First-principles data

InI2, thin (001)-oriented layer, ≈11-Å-thick layer
functional: HSE06
computed minimum direct band gap: 2.529 eV

tetragonal CaLa2Si2 (space group P4/mbm)
functional: LDA
mean density of states in a window of roughly ±0.4 eV centred on EF: 0.581 states/eV per atom

monoclinic HfZrTi2S8 (space group C2/m), 2D sheet, 2L
functional: HISS
E_vac − E_CBM: 5.5 eV

rhombohedral Sb8Te3 (space group R-3m)
functional: rVV10
mean density of states in a window of roughly ±0.4 eV centred on EF: 0.188 states/eV per atom

triclinic W2Mo2Ni (space group P1)
functional: r²SCAN
unit-cell edge length a: 3.196 Å
b lattice parameter: 5.096 Å
c-axis length: 5.092 Å
ρ: 13.74 g/cc
average nearest-neighbor distance ⟨dNN⟩: 2.648 Å
average distance between Ni and its 14 nearest neighbours: 2.862 Å

rhombohedral MgCd6Se3Te4 (space group R3m), In substituting for Cd (site 5 of 6), site fraction 1/18
functional: LDA
remark: doubtful
total magnetic moment per cell: 0.485 μ_B
largest on-site spin moment: 0.093 μ_B

V13W3 (space group Amm2), Nb substituting for W (next to 12 V and 2 W), 1 in 6
functional: r²SCAN
unit-cell edge length a: 6.062 Å
b lattice parameter: 8.452 Å
c-axis length: 8.638 Å
mean distance between the dopant and its 14 nearest neighbours: 2.822 Å
lattice volume change on a per-atom basis: 0.454 %

tetragonal AmOBr (space group P4/nmm)
functional: HSE06
largest on-site spin moment: 5.368 μ_B

trigonal CV2 (space group P-3m1)
functional: optB88-vdW
mean density of states in a window of roughly ±0.4 eV centred on EF: 0.652 states/eV per atom

hexagonal Cu7Ag (space group P-6m2)
functional: SCAN
remark: doubtful: it includes the strain energy of another functional's geometry
ΔH_mix from the P63/mmc end members Ag and Cu: 59.55 meV atom⁻¹

(11-20)-oriented rhombohedral Zr2TiVN4 surface (space group R3m), 7.7 Å thick film
functional: r2SCAN+D3(BJ)-ATM
mean density of states in a window of roughly ±0.2 eV centred on EF: 0.507 states/eV per atom

(001)-oriented orthorhombic Na3Ca2BiO6 surface (space group Fddd), 5.0 Å thick film
functional: r²SCAN
computed Eg: 1.9 eV